DFT results

compound, system, functional, remark, "isotropic hyperfine coupling constant A_iso of the 14N nucleus with the most spin density, charge state +1 [MHz]"
"Se-for-N substitution at a dangling-bond N back-bonded to two Si, near the Si3N4/Al0.25Ga0.75N interface on the polar faces", "a-Si3N4, 3.3 Å from interface 1 on metal-polar Al0.25Ga0.75N(0001)", HSE06, one site in one model; this method missed its lab check, 16.4